Simulation summary

With r2SCAN meta-GGA, we obtain for Hf2NbCo2 (Immm) a C44 of 39.9 GPa, a C55 of 43.5 GPa and a C66 of 49.7 GPa. Calculations on intermetallic Ti5Mn4Ag (P4/mmm) with r2SCAN meta-GGA yield an electronic density of states at the Fermi level N(EF) of 0.74 per eV per atom. With r2SCAN meta-GGA, we obtain for Sc3Ti2NbN6 (scandium titanium niobium nitride) (C2/m) a spectral reflectance R(λ) at 450 nm of 18 %, a spectral reflectance R(λ) at 550 nm of 36 %, a spectral reflectance R(λ) at 633 nm of 66 % and a spectral reflectance R(λ) at 650 nm of 69 %. With r²SCAN+rVV10, we obtain for LiPuCl5 (lithium plutonium chloride) (C2/c) a cell volume per atom of 28.6 Å^3/atom. Calculations on C8H16Cl2S2Se (C2/c) with r²SCAN+SOC yield a valence-band spin-splitting energy of 0.00 meV, a valence-band linear Rashba/Dresselhaus spin-splitting coefficient of 0.00 eV Å, a spin-orbit-induced spin splitting in the conduction band of 0.00 meV and a conduction band spin splitting parameter αc of 0.00 eV Å. With r2SCAN meta-GGA, we obtain for BaYPd8B2 (barium yttrium palladium boride) (P6/mmm) a C11 of 212 GPa, a C12 of 104 GPa, a C13 of 77.6 GPa, a C33 of 226 GPa and a C44 of 41.8 GPa. With r2SCAN meta-GGA, we obtain for SrIrAs (strontium iridium arsenide) (I4_1md) a lightness (L*) of 75, an a* value of -4, a CIE 1976 b* coordinate of 0.00 and a C*ab of 4. Calculations on intermetallic HfIn (P4/mmm) with r2SCAN meta-GGA yield an Im ε_inter at ħω = 3 eV of 16 and an Im ε_inter at ħω = 5 eV of 12.